the gas-phase dissociation MgH(OH)⁺ (rearranged) → MgH⁺ + OH was studied in ωB97M-V//ωB97X-D3(BJ) (remark: not checked against measurements), where its dissociation energy at 0 K equals 4.31 eV.
the reaction Rh(CH2CHCHCH2)(Cp)* → Rh(Cp)* + CH2CHCHCH2* on Rh(211) was studied in rev-vdW-DF2 (remark: this method puts whole depositions too far uphill), where its reaction energy (each species adsorbed separately) equals -1.41 eV.
Within r2SCAN, an O atom (bonded to 1 In, 1 Ga and 1 Zn; 2.89 Å from the defect) at an O vacancy (charge +2; the missing O was bonded to 1 In, 1 Ga and 1 Zn; nearest metals In at 2.2 Å, Ga at 2.4 Å, Zn at 2.7 Å, Zn at 2.8 Å and In at 3.2 Å) in InGaZnO$_{4}$ in the amorphous state (remark: not checked against measurements; a learned potential made the glass; without the cell's charged background, about 0.2 eV higher per unit of positive charge; with the core hole its sign may differ) is found to have an initial-state O 1s binding-energy shift (relative to its element's mean in the defect-free film) of 0.32 eV and an initial-state O 1s binding-energy shift (relative to the same atom without the defect) of 0.52 eV.
gaseous MoHF5 (name: pentafluorohydridomolybdenum) was studied in ωB97X-D3(BJ), where its Mo-H distance equals 1.646 Å, its Mo-F distance (center to ligand) equals 1.829 Å, its smallest F-Mo-F angle equals 81 degrees, its largest F-Mo-F angle equals 143 degrees, its smallest F-Mo-H angle equals 73 degrees and its largest F-Mo-H angle equals 130 degrees.
Within harmonic transition-state theory on optB88-vdW//rev-vdW-DF2, the reaction CHC* + O* → C2* + OH* on Ni(111) (remark: the same calculation in rev-vdW-DF2 missed its lab check on barriers) is found to have a log10 of the forward rate constant in s⁻¹ (200 °C, per site at unit coverages) of -2.6, a log10 of the forward rate constant in s⁻¹ (300 °C, per site at unit coverages) of 0.2, a log10 of the forward rate constant in s⁻¹ (400 °C, per site at unit coverages) of 2.2 and a log10 of the backward rate constant in s⁻¹ (300 °C, per site at unit coverages) of 6.2.
B replacing Ti in cubic perovskite strontium titanate was studied in DD-RSH-CAM, where its distance from the B atom to its nearest neighbour, O (charge +3) equals 1.41 Å, its displacement of the B atom from the lattice site (charge +3) equals 0.95 Å, its distance from the B atom to its nearest neighbour, O (charge -1) equals 1.38 Å and its displacement of the B atom from the lattice site (charge -1) equals 1.05 Å.
Within r2SCAN, R3m-phase InGaZnO$_{4}$ doped on the Zn site at Ta/(Ta + Zn) = 25 at.% (3.1×10²¹ Ta atoms/cm³) (periodically doped crystal, Ga and Zn segregated by layer, neutral dopants in a C$_{s}$ configuration, cell held at the pristine r2SCAN size and shape, no spin-orbit interaction) (remark: not checked against measurements; another form is close in energy, and other methods may prefer it) is found to have a Fermi level above the conduction band edge (undoped host with as many electrons in rigid bands) of 2.683 eV and a density of states at the Fermi level (undoped host with as many electrons in rigid bands) of 5.6e+21 per eV per cm³.
aqueous-phase [In(C$_{6}$H$_{5}$O$_{2}$)(H$_{2}$O)$_{5}$]2+ (octahedral, singlet, ligand bound by 1 phenolic O, protonated at phenolic O; ligand, in any protonation state: catecholate) was studied in ωB97M-V/SMD//B3LYP-D4 with no outer waters, where its HOMO energy equals -8.214 eV, its LUMO energy (may be a diffuse state) equals -0.029 eV, its continuum solvation energy equals -953.4 kJ/mol and its dipole moment (about the center of mass) equals 18.96 D.
The etch step HCl(g) → Cl (on 1 Ti) + H (on 1 O) (HCl splitting its H-Cl bond, starting over Ti and O) on bare rutile-phase TiO$_{2}$(110) slab (lateral cell area of 1.15 nm²) was studied in ωB97M-V//r2SCAN+rVV10 (remark: not checked against measurements; sensitive to the slab's thickness), where its reaction energy (from the separated reactants to the product) equals -1.56 eV.
Within scalar-relativistic ωB97M-V, an isolated pair of neutral Zr and I atoms (lowest electronic state found, head-on collision, by centre-of-mass energy) (remark: not checked against measurements) is found to have a distance of closest approach (at 1000 eV) of 0.706 Å and a distance of closest approach (at 3000 eV) of 0.502 Å.
Within B2GP-PLYP-D3(BJ)//ωB97X-D3(BJ), the gas-phase dissociative electron attachment e⁻ + W(NMe2) → W + NMe2⁻ (remark: not checked against measurements; includes a large, rough spin-orbit shift; a ground state's spin is unsure) is found to have a thermochemical threshold energy at 0 K of 3.30 eV.
Within r2SCAN+rVV10 on rescaled rev-vdW-DF2 geometries, subsurface H_i in NiSi$_{2}$(111) (Si termination) (5 H* per cell, areal density 9.8 nm⁻², weakest-binding one moved to its minimum-energy site in the first 2.58 Å under the surface, other H* staying adsorbed) (remark: the same calculation in rev-vdW-DF2 missed its lab check on pure metals) is found to have an energy relative to H on the surface of 1.21 eV.
Within PBEsol ΔSCF on HSE06 geometries, an O atom (bonded to 2 Si at 1.64 to 1.66 Å and 1 In at 2.43 Å; 5.4 Å from the defect's centre; 3.0 Å into the amorphous SiO2 from the interface) at an O vacancy (charge 0; 1.3 Å into the amorphous InGaZnO4 from the interface) in a stack of amorphous SiO2 on amorphous InGaZnO4 (remark: atoms' shifts narrowly missed their lab check; one small model of the interface; includes a wider rearrangement of the stack; includes this model's interface dipole) is found to have a core-level O 1s binding-energy shift (relative to the mean line inside the amorphous InGaZnO4 without the defect) of 1.87 eV, an initial-state part of the O 1s shift (relative to the mean line inside the amorphous InGaZnO4 without the defect) of 0.33 eV and a final-state (screening) part of the O 1s shift (relative to the mean line inside the amorphous InGaZnO4 without the defect) of 1.54 eV.
Within ωB97M-V//ωB97X-D3(BJ), gaseous Rh(SiH3) (name: (silyl)rhodium) (remark: the singlet is spin-contaminated, so the true gap may differ much) is found to have an electronic energy of the singlet relative to the triplet of 0.18 eV.
Within r2SCAN, an ordered alloy with Fe on 1 of 8 Al sites in AlN [P63mc] (wurtzite structure, neutral Al7FeN8 cell of symmetry P3m1, in tension along [0001], other stresses relaxed) is found to have a transverse strain (perpendicular to the load and to [2-1-10], at 15% tensile strain) of -1.6 % and a transverse strain (perpendicular to the load and to [2-1-10], at 17.5% tensile strain) of -1.5 %.
The band of the antisymmetric deformation of CH3 bonded to Si (4 modes per cell) at the reacting site after the step O-H* + SiMe2(NMe2)2 → O-SiMe2(NMe2)* + HNMe2 on α-cristobalite SiO2(101) with 4.9 single silanols per nm² (1.6 nm² cell) was studied in PBEsol (remark: not checked against measurements; the product may have lower forms; rough, from few k-points), where its infrared intensity (per cell, summed over both in-plane directions) equals 15 km/mol.
Within scalar-relativistic r2SCAN, an isolated neutral V–Se atom pair (state: lowest found, ratio: interaction energy / unscreened nuclear repulsion energy) (remark: not checked against measurements; r2SCAN's free V atom has a configuration that isn't the lowest in CCSD(T)) is found to have a screening function (0.9 Å apart) of 0.0140, a screening function (1 Å apart) of 0.00984, a screening function (1.1 Å apart) of 0.00682, a screening function (1.2 Å apart) of 0.00470, a screening function (1.3 Å apart) of 0.00321 and a screening function (1.4 Å apart) of 0.00205.
CH$_{2}$CHCHCH$_{2}$_ads on iridium (111) was studied in r2SCAN+rVV10//rev-vdW-DF2 (remark: the same calculation in rev-vdW-DF2 missed its lab check on binding energies), where its harmonic free energy of adsorption at 10 Pa (200 °C) equals -1.38 eV, its harmonic free energy of adsorption at 10 Pa (300 °C) equals -1.09 eV and its harmonic free energy of adsorption at 10 Pa (400 °C) equals -0.80 eV.
Within HSE06 (partly with r2SCAN force constants) + T-matrix and Boltzmann transport, N replacing As in zinc-blende aluminum arsenide (neutral, defect concentration 1 × 10²⁰ cm⁻³) (remark: the same calculation in r2SCAN missed its lab check) is found to have a lattice thermal conductivity at 300 K (with only the defect's mass change) of 59.3 W/(m K) and a lattice thermal conductivity at 300 K (with only the defect's force-constant change) of 56.8 W/(m K).
Within r2SCAN with semicore states, an O atom (bonded to 1 In, 1 Ga and 1 Zn at 1.78 to 2.16 Å) in amorphous In-Ga-Zn oxide (In:Ga:Zn = 2:2:1) (defect-free, quenched sample 4) (remark: such values missed their lab check; a learned potential made the glass) is found to have a quadrupole coupling C_Q of ¹⁷O of -3.44 MHz.
In replacing Zn complexed with Sn replacing Zn in wurtzite zinc oxide (charge +1, atom: Sn with 4 O at 2.06 to 2.20 Å, part of the defect) was studied in r2SCAN ΔSCF (remark: such values missed their lab check, which had only other elements), where its core-level Sn 3d binding-energy shift (relative to Sn on Zn's site at charge +2) equals -1.84 eV, its initial-state part of the Sn 3d shift (relative to Sn on Zn's site at charge +2) equals -1.20 eV and its final-state (screening) part of the Sn 3d shift (relative to Sn on Zn's site at charge +2) equals -0.64 eV.
Within scalar-relativistic MP2, an isolated pair of neutral Kr and Nb atoms (lowest electronic state found, relative to the separate atoms) (remark: not checked against measurements) is found to have an interaction energy (0.9 Å apart) of 296.0 eV, an interaction energy (1 Å apart) of 195.0 eV, an interaction energy (1.1 Å apart) of 129.5 eV, an interaction energy (1.2 Å apart) of 87.49 eV, an interaction energy (1.3 Å apart) of 58.95 eV and an interaction energy (1.4 Å apart) of 40.08 eV.
Within r2SCAN + Boltzmann transport with a constant relaxation time, La$_{3}$V$_{2}$N$_{6}$ [I4/mmm] (r2SCAN-relaxed structure) (remark: this method missed its lab check on Hall coefficients for a constant mean free path; so anisotropic that a polycrystal's value can lie far from the mean) is found to have an ordinary weak-field Hall coefficient at 295 K (negative if electron-like) (field along a) of -5.55 ×10⁻¹⁰ m³/C, an ordinary weak-field Hall coefficient at 295 K (negative if electron-like) (field along c) of -9.04 ×10⁻¹⁰ m³/C and an ordinary weak-field Hall coefficient at 295 K (negative if electron-like) (averaged over directions) of -6.71 ×10⁻¹⁰ m³/C.
Within rev-vdW-DF2 on r2SCAN+rVV10 geometries, one Pt atom on free-standing monolayer h-BN with a four-atom hole (one N and its three neighbours) whose 6 rim atoms are replaced by O (remark: not checked against measurements) is found to have a barrier to pass through the sheet from where it lands of 0.79 eV.
Within transition-state theory on rev-vdW-DF2//r2SCAN+rVV10, the etch step (*Ge)(*GeH)(*Si)Si(OH) + H2O(g) + H2O(g) → (*Ge)(*GeH)Si(OH)2 + *SiH + H2O(g) (H2O breaking the Si-Si back bond, with a second H2O as the proton's relay) on Si$_{0.5}$Ge$_{0.5}$(100) with coadsorbed OH (on every dimer Si) and H (on every dimer Ge) in an alternating-side pattern along the row (scission of the 2.36 Å bond at the Si center initially coordinated by one O (1.66 Å), one Si (2.36 Å) and two Ge (2.40, 2.47 Å), 1.22 nm² cell) (remark: r2SCAN+rVV10 missed its lab check on barriers; one random arrangement of the alloy) is found to have a log10 of the rate constant of crossing the barrier in s⁻¹ (from the adsorbed state, 25 °C) of -14.7, a log10 of the rate constant of crossing the barrier in s⁻¹ (from the adsorbed state, 250 °C) of -3.8 and a log10 of the rate constant of crossing the barrier in s⁻¹ (from the adsorbed state, 600 °C) of 2.1.
Al$_{0.67}$Sc$_{0.33}$N (wurtzite), In content 16.7% of cation sites (relaxed lattice parameters and positions (zero stress), one Al$_{24}$Sc$_{16}$In$_{8}$N$_{48}$ SQS, no configurational averaging) was studied in HSE06 (remark: the same calculation in r2SCAN+rVV10 missed its lab check), where its electromechanical coupling kt² equals 17.1 %.
The reaction Ti(NMe2)4 → Ti(NMe2)3* + NMe2* (Ti(NMe2)4 = tetrakis(dimethylamido)titanium) on a-HfO$_{2}$ (6.7 OH/nm²) (lateral cell area: 1.19 nm²) was studied in r2SCAN+rVV10 (remark: one patch of a glass that a learned potential made), where its Ti-O distance at the transition state (a bond that the reaction forms) equals 2.73 Å, its N-Hf distance at the transition state (a bond that the reaction forms) equals 2.19 Å, its Ti-N distance at the transition state (a bond that the reaction breaks) equals 3.16 Å and its lower bound on the transition state's imaginary frequency equals 47 cm-1.
the elementary step CH$_{2}$C(C)CH$_{2}$* + O* → CH$_{2}$C(C)CH* + OH* on Mo(111) was studied in harmonic transition-state theory on r2SCAN+rVV10//rev-vdW-DF2 (remark: the same calculation in rev-vdW-DF2 missed its lab check on barriers), where its log10 of the forward rate constant in s⁻¹ (200 °C, per site at unit coverages) equals 3.9, its log10 of the forward rate constant in s⁻¹ (300 °C, per site at unit coverages) equals 5.4, its log10 of the forward rate constant in s⁻¹ (400 °C, per site at unit coverages) equals 6.5 and its log10 of the backward rate constant in s⁻¹ (300 °C, per site at unit coverages) equals 5.7.
An O atom (bonded to 2 In and 1 Ga at 1.84 to 2.14 Å) in amorphous multicomponent oxide with In, Ga and Zn cations in a mole ratio of 5:1:3 (sample 2, generated by quenching, no defect introduced) was studied in r2SCAN (remark: such values missed their lab check; a learned potential made the glass), where its quadrupole coupling C_Q of ¹⁷O equals 5.37 MHz and its field-gradient asymmetry η equals 0.53.
Within CCSD(T)//ωB97X-D3(BJ), bond scission in a free AlH(NH$_{2}$)$_{2}$ molecule to form AlH(NH$_{2}$) and NH$_{2}$ (remark: not checked against measurements) is found to have a bond dissociation energy at 0 K of 4.61 eV.
non-defect Ga-O bond near the interface of a-InGa$_{3}$Zn$_{2}$O$_{8}$ covered by a-HfO$_{2}$ (2.2 Å into the amorphous InGa3Zn2O8 from interface 1, total charge 0, reaction: Ga-O + NH3 → Ga-NH2 + H-O) was studied in HSE06 (remark: one path at one site in one model; an end point may not be fully relaxed; more than one step, with one saddle converged; not checked against measurements), where its forward barrier equals 1.11 eV.
Within HSE06 on r2SCAN geometries, Tl-doped SiGe (F-43m, 6.25% of Ge sites substituted, 1.5×10²¹ cm⁻³) (ordered alloy, neutral dopants in a periodic supercell, undoped r2SCAN lattice parameters, without SOC) (remark: this method missed its lab check) is found to have a calculated change in the band gap on doping (between the host-like band edges) of -0.219 eV.